Ga$_{3}$In$_{3}$SSe$_{5}$ (Cm), (001) in-plane biaxial strain of +1.5% / r2SCAN+D3(BJ) (remark: without LO-TO splitting) / highest phonon wavenumber at q = 0 (without LO–TO splitting) 319 1/cm
CaBrF (F-43m) / PBEsol+D3(BJ) (remark: doubtful: the cell and its end members may not have kept one structure) / mixing enthalpy with respect to Fm$\bar{3}$m CaF$_{2}$ and Fm$\bar{3}$m CaBr$_{2}$ 358.9 meV atom⁻¹
ordered AlAs$_{0.4}$P$_{0.6}$ (R3m), (0001) in-plane biaxial strain of +0.75% / GGA-PBEsol / V/N 22 Å3/atom
Sc$_{3}$YC$_{2}$Te$_{2}$ (P3m1) / SevenNet-0 (machine-learned potential) / C44 57.33 GPa / isotropic Poisson ratio (VRH) 0.268 / longitudinal sound velocity v$_{l}$ (polycrystalline) 5.351 km/s / polycrystalline transverse sound velocity 3.012 km/s / θ$_{D}$ from elastic constants 373.0 K
InSc$_{2}$N$_{3}$ (Immm), +2% axial strain in the [100] direction / MS0 / computed E$_{g}$^dir 2.194 eV
ordered Hf$_{0.5}$Ti$_{0.5}$NiGe$_{2}$ (P4mm) / r²SCAN / E$_{f}$ -0.5 eV per atom
VSe$_{2}$ (R$\bar{3}$m) / rVV10 / mass per unit volume 5.466 g/cc / average nearest-neighbor distance 2.518 Å / lattice parameter along the a axis 3.399 Å / lattice parameter c 19.03 Å / mean distance d$_{avg}$ of the 6 nearest atoms from the V site 2.518 Å
LiMgPdSn-type CoFeVSi / GGA-PBEsol / mass per unit volume 7.384 g/cc / average nearest-neighbor distance 2.419 Å / lattice parameter along the a axis 5.586 Å / mean distance d$_{avg}$ of the 8 nearest atoms from the Si site 2.419 Å
Zn$_{3}$Ca$_{2}$SrBa$_{6}$ (Cmm2), (001) in-plane biaxial strain of +3% / r2SCAN+rVV10 / V/N 44 Å3/atom
ScFePt2 (C2/m) / PBEsol+SOC / net spin moment 0.7 μB/atom
AlNiTa (P$\bar{6}$m2) / r²SCAN / E$_{f}$ -0.3 eV per atom
NiSn (P63/mmc) / HSEsol / N(E) within ~0.2 eV of E$_{F}$ 0.378 states/eV per atom / mean magnitude of the group velocity on the Fermi surface 9.714 10⁵ m/s
PtCo$_{2}$Nb (Fm$\bar{3}$m) / RPA@PBEsol (remark: doubtful: it includes the strain energy of another functional's geometry) / E$_{f}$ -0.1 eV per atom
BiSr$_{2}$SbO$_{6}$ (R$\bar{3}$), 4 GPa / r²SCAN / lattice parameter along the a axis 5.958 Å / lattice parameter c 14.03 Å / mass per unit volume 6.952 g/cc / average nearest-neighbor distance 2.114 Å / minimum distance from Bi to its nearest neighbors 2.306 Å / maximum first-shell Bi–neighbour separation r$_{max}$ 2.306 Å
ScPb2TaO6 (Amm2) / TASK / harmonic mean of the directional hole effective masses 0.687 m0
BaSrNI (P6$_{3}$mc) / GGA-PBEsol / V/N 28 Å3/atom